Calculated properties

According to r2SCAN meta-GGA, the (10-1) surface plane of PtGaIrTeS₂ [P2₁, #4] has a surface energy σ of 0.75 J/m2. At the r2SCAN+rVV10 level, the (20-21) surface plane of Mo₅Ru [P-3m1, #164] shows a surface energy σ of 3.30 J/m2. According to r2SCAN meta-GGA, the (0001) surface plane of Pb₄La₄Ti₇O₂₄ [P-3, #147] has a surface energy σ of 0.87 J/m2. According to r2SCAN meta-GGA, the (0001) surface plane of Gd₆WO₁₂ [R-3, #148] has a surface energy σ of 0.84 J/m2. At the DFT (PBEsol) level, the (102) surface plane of Pt₉AuAs₂Se₆ [P1, #1] shows a surface energy σ of 1.01 J/m2. At the r2SCAN+rVV10 level, the (110) surface plane of Tl₂Sn₂S₃ [C2/c, #15] shows a surface energy σ of 0.29 J/m2. As measured, TaC (phase not stated) has a mean surface energy of 1.29 J/m² (1373 K). At the DFT (PBEsol) level, the (20-21) surface plane of tantalum carbide (TaC) [P6₃/mmc, #194] shows a surface energy σ of 2.99 J/m2. At the r2SCAN+rVV10 level, the (11-20) surface of ZnGaSbTe [R3m] shows a surface energy σ of 0.57 J/m2. At the r2SCAN meta-GGA level, the (0001) surface of Mo2SiAs [P-6m2] shows a surface energy σ of 2.23 J/m2. According to r2SCAN+rVV10, the (203) surface plane of Ag₂MgTe₂ [P4₂/nmc, #137] (remark: perhaps lowered by a distortion) has a surface energy σ of 0.34 J/m2. According to r2SCAN meta-GGA, the (110) surface of Cd2Te3O8 [C2/c] has a surface energy σ of 0.36 J/m2. According to r2SCAN meta-GGA, the (0001) surface plane of V₅Ga₂C₃ [R-3m, #166] has a surface energy σ of 2.40 J/m2.